Calculated properties

monoclinic ZrO2 [P21/c], La on Zr's site next to interstitial H, charge -1, spin 1/2, about C1 symmetry, nucleus: Zr with 7 O at 2.04 to 2.26 Å, 3.34 Å from the atom with the most spin | r2SCAN on HSE06 geometries (remark: hardly checked against measurements for such a metal; this charge is never the stable one; much of the isotropic part may be the PAW potential's error; the isotropic part is numerically unsure by about 3 MHz; the orbital term is left out, and may be large; the isotropic part lacks core polarization; in a test radical the isotropic part was over 25% off the all-electron value) | isotropic ⁹¹Zr HFCC 9.73 MHz